r2SCAN meta-GGA gives an O atom (bonded to 1 In, 1 Ga and 1 Zn; 2.97 Å from the defect) at interstitial H (charge -1; as H on metal; nearest metals In at 1.8 Å, In at 1.9 Å, Zn at 2.2 Å, Zn at 2.9 Å and Zn at 3.2 Å) in amorphous In-Ga-Zn-O (In:Ga:Zn = 1:1:2) (remark: such values missed their lab check; a learned potential made the glass; usually not the lowest form at this charge; includes a lasting rearrangement of the glass; the sign means little, as η is near 1) a ¹⁷O QCC (C_Q) of 3.57 MHz and an EFG asymmetry parameter η of 0.94. HSE06 on r2SCAN geometries gives an O atom (bonded to 4 In; 3.36 Å from the defect) at interstitial H (charge -1; as a hydroxyl; nearest metals In at 2.2 Å, In at 2.4 Å, In at 2.5 Å, In at 3.0 Å and In at 3.4 Å) in amorphous In2O3 (remark: such values missed their lab check; a learned potential made the glass; it may ionize in a larger cell; metals trap two of the electrons, and in HSE06 such forms are almost never as stable as charge +1) a ¹⁷O QCC (C_Q) of -2.53 MHz. r2SCAN with semicore states gives an O atom (bonded to 2 Ga and 1 Zn at 1.79 to 2.37 Å) in non-crystalline Ga-Zn oxide of metal composition Ga:Zn = 1:1 (defect-free, quenched sample 1) (remark: such values missed their lab check; a learned potential made the glass) a ¹⁷O QCC (C_Q) of 4.09 MHz. HSE06 on r2SCAN geometries gives an O atom (bonded to 3 In; 2.99 Å from the defect) at interstitial H (charge -1; as a hydroxyl; nearest metals In at 2.4 Å, In at 2.7 Å, In at 2.7 Å, In at 2.7 Å and In at 2.8 Å) in non-crystalline In-Zn oxide of metal composition In:Zn = 5:1 (remark: such values missed their lab check; a learned potential made the glass; it may ionize in a larger cell; metals trap two of the electrons, and in HSE06 such forms are almost never as stable as charge +1) a ¹⁷O QCC (C_Q) of 5.46 MHz. LAK on r2SCAN geometries predicts that an O atom (bonded to 1 In, 1 Ga and 1 Zn; 3.72 Å from the defect) at an O vacancy holding two H (charge +2; as one H on metal and a hydroxyl; the missing O was bonded to 1 In, 1 Ga and 1 Zn; nearest metals Ga at 1.8 Å, In at 2.4 Å, Zn at 2.5 Å, Zn at 3.0 Å and Ga at 3.6 Å) in amorphous InGaZnO4 (remark: such values missed their lab check; a learned potential made the glass) has a ¹⁷O QCC (C_Q) of 4.00 MHz. HSE06 on r2SCAN geometries gives an O atom (bonded to 3 Ga at 1.83 to 2.00 Å) in amorphous Ga-Zn oxide (Ga:Zn = 5:1) (defect-free, quenched sample 1) (remark: such values missed their lab check; a learned potential made the glass) a ¹⁷O QCC (C_Q) of 3.84 MHz. LAK on r2SCAN geometries predicts that an O atom (bonded to 1 In, 2 Ga and 1 Zn; 2.66 Å from the defect) at interstitial H (charge +1; as a hydroxyl; nearest metals Ga at 2.4 Å, In at 2.5 Å, Ga at 2.7 Å, Ga at 2.8 Å and In at 3.2 Å) in amorphous In-Ga-Zn-O (In:Ga:Zn = 2:2:1) (remark: such values missed their lab check; a learned potential made the glass; the sign means little, as η is near 1) has a ¹⁷O QCC (C_Q) of -3.65 MHz. r2SCAN meta-GGA gives an O atom (bonded to 1 In, 1 Ga and 1 Zn; 2.75 Å from the defect) at interstitial H (charge -1; as a hydroxyl; nearest metals Zn at 2.2 Å, Ga at 2.5 Å, Ga at 2.7 Å, In at 2.8 Å and Ga at 3.0 Å) in amorphous In-Ga-Zn-O (In:Ga:Zn = 1:3:2) (remark: such values missed their lab check; a learned potential made the glass; it may ionize in a larger cell; metals trap two of the electrons, and in HSE06 such forms are almost never as stable as charge +1; includes a lasting rearrangement of the glass) a ¹⁷O QCC (C_Q) of 4.94 MHz and an EFG asymmetry parameter η of 0.62.